First-principles data

According to SevenNet-0 (machine-learned potential), Sr₂TiTaO₆ (P4/mmm, #123) has a V/N of 12.9 A^3/atom.
According to PET-MAD-S 1.6 (machine-learned potential), WTiC (R3m, #160) has a B_0 of 230 GPa.
At the LAK level, a sheet of MoTe2 shows a calculated E_gap of 1.10 eV.
According to DFT (PBE), CaBe₂CS (P3m1, #156) ((0001) biaxial strain, ε = +2.4%) has an ε(0) of 15.5.